- Rb4PCl [P-6m2], on the lattice of Cs4PCl: DFT (PBE) (remark: doubtful) D(E) averaged from about 0.2 eV below to about 0.2 eV above EF 0.132 states/eV per atom
- Zr₂Ga [I4/mcm]: DFT (PBEsol) D(E) averaged from about 0.2 eV below to about 0.2 eV above EF 0.927 states/eV per atom, melting point 1638 K
- hcp Mg [P63/mmc], +1% biaxial strain in the (0001) plane: PW91 D(E) averaged from about 0.2 eV below to about 0.2 eV above EF 0.423 states/eV per atom, Fermi velocity averaged over the Fermi surface 10.03 10⁵ m/s, E_strained − E_unstrained 0.852 meV per atom, mean in-plane stress (negative in compression) 0.638 GPa
- SrCaAl₄Si₄ [P2/m], -1% biaxial strain in the (001) plane: DFT (PBE) (remark: doubtful) D(E) averaged from about 0.2 eV below to about 0.2 eV above EF 0.101 states/eV per atom
- GdPd₃ [Pm3̄m], +1.6% biaxial strain in the (110) plane: DFT (PBEsol) (remark: doubtful) D(E) averaged from about 0.2 eV below to about 0.2 eV above EF 0.438 states/eV per atom, spin polarisation near the Fermi level -2.56 %
- Pt₂Pb₇Sn [Cm], +1% biaxial strain in the (001) plane, other dimensions held: DFT (PBEsol) (remark: doubtful: the k-mesh, or the interpolation on it, may be too coarse) D(E) averaged from about 0.2 eV below to about 0.2 eV above EF 0.541 states/eV per atom
- AlPTe₄ [I222]: r2SCAN meta-GGA D(E) averaged from about 0.2 eV below to about 0.2 eV above EF 0.124 states/eV per atom
- TaMo3N4 [R-3m], at 1.5 GPa: DFT-LDA D(E) averaged from about 0.2 eV below to about 0.2 eV above EF 0.629 states/eV per atom
- TiRu₃Al₆ [Amm2], +2% biaxial strain in the (010) plane: DFT (PBEsol) D(E) averaged from about 0.2 eV below to about 0.2 eV above EF 0.436 states/eV per atom, E_strained − E_unstrained 10.41 meV per atom, mean in-plane stress (negative in compression) 5.636 GPa
- Mg₂PtPb [P6₃/mmc]: DFT-LDA D(E) averaged from about 0.2 eV below to about 0.2 eV above EF 0.191 states/eV per atom
- AlCoPtNi [Pmmm], +2% uniaxial strain along [001]: DFT (PBE) D(E) averaged from about 0.2 eV below to about 0.2 eV above EF 0.994 states/eV per atom, Fermi velocity averaged over the Fermi surface 2.292 10⁵ m/s, spin polarisation near the Fermi level -66.64 %, highest spin moment of any atom 1.347 μ_B
- Tl₂SbBi [P4̄m2], on the lattice of In2SbBi: DFT (PBEsol) D(E) averaged from about 0.2 eV below to about 0.2 eV above EF 0.152 states/eV per atom, Fermi velocity averaged over the Fermi surface 6.069 10⁵ m/s
- bcc molybdenum, +2.4% biaxial strain in the (001) plane: rSCAN D(E) averaged from about 0.2 eV below to about 0.2 eV above EF 0.595 states/eV per atom, Fermi velocity averaged over the Fermi surface 7.981 10⁵ m/s, E_strained − E_unstrained 29.77 meV per atom, mean in-plane stress (negative in compression) 12.06 GPa
- Fe₂Pt₃Ni₃ [P4mm], +2% biaxial strain in the (001) plane, other dimensions held: DFT (PBEsol) D(E) averaged from about 0.2 eV below to about 0.2 eV above EF 0.925 states/eV per atom, spin polarisation near the Fermi level -55.01 %, highest spin moment of any atom 3.092 μ_B, E_strained − E_unstrained 15.42 meV per atom, mean in-plane stress (negative in compression) 9.540 GPa
- PrN (praseodymium nitride) [Fm3̄m]: r2SCAN meta-GGA D(E) averaged from about 0.2 eV below to about 0.2 eV above EF 3.250 states/eV per atom, Fermi velocity averaged over the Fermi surface 0.506 10⁵ m/s, spin polarisation near the Fermi level 96.50 %, highest spin moment of any atom 1.763 μ_B
- RbSn2PCl6 [P4/mmm], +2.4% biaxial strain in the (100) plane, other dimensions held: PBE+D3(BJ) D(E) averaged from about 0.2 eV below to about 0.2 eV above EF 1.471 states/eV per atom
- NaZnO4 [P2/m], +0.75% uniaxial strain along [010]: DFT (PBEsol) D(E) averaged from about 0.2 eV below to about 0.2 eV above EF 0.756 states/eV per atom, E_strained − E_unstrained 0.160 meV per atom, uniaxial stress σ (positive in tension) 0.536 GPa
- ZrPtGeSi [Pm]: DFT (PBEsol) D(E) averaged from about 0.2 eV below to about 0.2 eV above EF 0.505 states/eV per atom
- AgCuAl₃ [Cm]: SCAN D(E) averaged from about 0.2 eV below to about 0.2 eV above EF 0.306 states/eV per atom
- rocksalt lutetium monotelluride [Fm3̄m]: revTPSS D(E) averaged from about 0.2 eV below to about 0.2 eV above EF 0.539 states/eV per atom, Fermi velocity averaged over the Fermi surface 8.346 10⁵ m/s
- TaNb3C2N2 [I4/mmm], -1.5% biaxial strain in the (001) plane: vdW-DF-cx D(E) averaged from about 0.2 eV below to about 0.2 eV above EF 0.401 states/eV per atom
- rocksalt niobium carbide, +2.25% biaxial strain in the (001) plane, other dimensions held: DFT (PBE) D(E) averaged from about 0.2 eV below to about 0.2 eV above EF 0.393 states/eV per atom, Fermi velocity averaged over the Fermi surface 7.693 10⁵ m/s, E_strained − E_unstrained 24.29 meV per atom, mean in-plane stress (negative in compression) 15.53 GPa
- pyrolusite (manganese dioxide): PBE+D3(BJ) (remark: not the ground state; doubtful: the average over energy may be far from the value at the Fermi level itself, and can even change the other way) D(E) averaged from about 0.2 eV below to about 0.2 eV above EF 0.117 states/eV per atom, spin polarisation near the Fermi level 64.84 %
- Fe₂O₃ (ferric oxide) [R3̄c], -3% biaxial strain in the (0001) plane, other dimensions held: r2SCAN meta-GGA D(E) averaged from about 0.2 eV below to about 0.2 eV above EF 0.319 states/eV per atom, spin polarisation near the Fermi level -100 %, highest spin moment of any atom 0.943 μ_B; vs measured: unstrained Fe2O3 (α, corundum, R-3c): ordered moment = 5 μB (for Fe, approximate, neutron diffraction)